{"formula": "P63/mmc MoSe2(0001) on R-3m Ba3V2O8(0001)", "xc": "r2SCAN+rVV10 with HSE06 band edges", "band offset VBM(MoSe2) − VBM(Ba3V2O8) [eV]": 0.486, "band offset CBM(MoSe2) − CBM(Ba3V2O8) [eV]": -3.45}
{"formula": "face-centered cubic Au(111)/scheelite-type SrZnF4(101) interface", "xc": "r2SCAN+rVV10", "closest atomic contact across the interface [Å]": 2.43, "dipole potential step across the interface [eV]": -0.623}
{"formula": "tungsten ruthenium carbide W6RuC7", "sg": "#174", "xc": "r2SCAN meta-GGA", "bulk modulus B0 [GPa]": 396}
{"formula": "cubic VH2(111)/hexagonal AlN(0001)A interface, fit 3", "xc": "r2SCAN+rVV10", "closest atomic contact across the interface [Å]": 1.74, "dipole potential step across the interface [eV]": 1.98}
{"formula": "intermetallic ZrNi2Be3", "sg": "#65", "xc": "r2SCAN meta-GGA", "formation enthalpy [eV/atom]": -0.40}
{"formula": "orthorhombic Zr3AlN(001) on top of orthorhombic AlGaN2(010) [wurtzite (10-10)]", "xc": "r2SCAN+rVV10 with HSE06 band edges", "remark": "this method failed a lab check: a barrier's change between two metals on one substrate", "Schottky barrier to the conduction band [eV]": 1.81, "Schottky barrier to the valence band [eV]": 2.58}
{"formula": "R-3c Al2O3(0001) on P-3m1 SrZn2P2(0001)", "xc": "r2SCAN+rVV10 with HSE06 band edges", "band offset VBM(Al2O3) − VBM(SrZn2P2) [eV]": -2.89, "band offset CBM(Al2O3) − CBM(SrZn2P2) [eV]": 3.86}
{"formula": "tetragonal ZrAl3(001) on top of B1 LiH(100)", "xc": "r2SCAN+rVV10 with HSE06 band edges", "remark": "this method failed a lab check: a barrier's change between two metals on one substrate", "Schottky barrier to the conduction band [eV]": 1.94, "Schottky barrier to the valence band [eV]": 2.03}